Calculations on a Ti atom (bonded to 1 C at 2.12 Å, 1 Cl at 2.43 Å, 4 Al at 2.64 to 3.09 Å and 1 Hf at 3.24 Å; bonded to the added Cl; in the electrode's outer plane) at Cl on O's site (2.2 Å into the monoclinic HfO2(001) from the electrode's outer plane) in a stack of m-HfO$_{2}$(001) between two Ti$_{3}$AlC(001) contacts with DFT (r2SCAN) (remark: one small model of the interface; the stack's own moments are left out) yield a q$_{Bader}$(Ti) in the ground state of 1.03 e.
Calculations on Al_Ta at the 1/2⟨111⟩ edge dislocation in cubic tantalum in Im-3m (b = 1/2⟨111⟩, line direction ⟨112⟩, slip plane (110), defect spacing of 8.0 Å along the line) with RPBE on PBEsol geometries (remark: the same calculation in r2SCAN missed its lab check) yield a defect–dislocation binding energy, positive for attraction of 0.46 eV.
With PBEsol + harmonic transition-state theory on rescaled r²SCAN geometries and vibrations, we obtain for I hopping between interstitial positions in cubic aluminum in Fm-3m (ground state I on an Al site with the Al atom pushed out, 1 bar each of HI and H$_{2}$, dilute limit, no compound formation) (remark: not checked against measurements; the small cell strains the interstitial, raising its energy; the small cell strains the saddle, raising its energy; one saddle of the network is mostly a move of host atoms, with an assumed prefactor; a lower path may have been missed; reaching this path from the most stable site may cost more) a log10 P (permeability in atoms/m/s, T = 100 °C) of -67.1, a log10 P (permeability in atoms/m/s, T = 400 °C) of -29.7 and a log10 P (permeability in atoms/m/s, T = 800 °C) of -12.3.
With ωB97X-D3(BJ), we obtain for the reactant complex of the gas-phase abstraction Rh(MeCp)(chd) + Br → Rh(cyclo[CH2CHCHCHCHCH])(MeCp) + HBr (doublet; chd: 1,3-cyclohexadiene) a scissile C–H bond distance of 1.10 angstrom, a Mayer bond order of the C–H bond broken in the reaction of 0.91, a Br-H internuclear distance for the bond formed in going from reactants to products of 2.70 angstrom and a Mayer bond order of the Br–H bond formed in the reaction of 0.00.
Calculations on the tetragonal polymorph of Hf$_{0.5}$Zr$_{0.5}$O$_{2}$ (P42/nmc) with 3.12% of its cation sites taken by Mg and 6.25% by Ta (cell and ions relaxed to zero stress, single Zr$_{15}$Hf$_{14}$Ta$_{2}$MgO$_{64}$ SQS cell) with hybrid DFT (HSE06) (remark: not checked against measurements; the tetragonal cell is distorted, and is tetragonal only on average) yield a calculated band gap (counting any defect levels) of 5.51 eV.
With r²SCAN+rVV10, we obtain for the reaction O-SiHMe(OEt)* + O3 → O-SiH(OEt)(OOOMe)* (oxidant's insertion; following O-H* + SiHMe(OEt)2 → O-SiHMe(OEt)* + EtOH; the grafted Si is bonded to one O of the surface) on α-cristobalite SiO2(101) with 4.9 single silanols per nm² (1.63 nm² cell) a ZPE correction to the activation barrier, relative to the adsorbed state of -0.01 eV, a ZPE correction to the transition state energy, referenced to the separated reactants of 0.01 eV, a ZPE correction to the adsorption energy of the unreacted adsorbed state of 0.02 eV and a change in the product's energy relative to the separated reactants on including ZPE of 0.16 eV.
With harmonic transition-state theory on optB88-vdW//rev-vdW-DF2, we obtain for the reaction Al(acac)* → Al* + acac* on Al-terminated NiAl(100) (acac: acetylacetonate) (remark: the same calculation in rev-vdW-DF2 missed its lab check on barriers; DFT didn't follow the whole path) a log10 k$_{f}$(200 °C) in s⁻¹ of 9.5, a log10 k$_{f}$(300 °C) in s⁻¹ of 10.1, a log10 k$_{f}$(400 °C) in s⁻¹ of 10.6 and a log10 of the site-normalized backward rate constant in s⁻¹ at unit coverages, 300 °C of 4.2.
Calculations on the C-vacancy pair (C$_{N}$–V$_{B}$) in cubic boron nitride in F-43m (charge -1, spin 1/2, about Cs symmetry, nucleus: N with 3 B at 1.48 to 1.50 Å, 2.76 Å from the atom with the most spin) with PBEsol on HSE06 geometries yield an isotropic ¹⁴N hfcc of -8.09 MHz, an axial part b of the ¹⁴N hyperfine interaction (A∥ = a$_{iso}$ + 2b) of -2.55 MHz, a quadrupolar coupling constant C$_{Q}$ for nitrogen-14 of -1.96 MHz and an integrated spin magnetization in the atom's Voronoi volume of -0.041 electrons.